Calculated properties

[r²SCAN] Ni3RhSi4 (Pm): bulk modulus = 189 GPa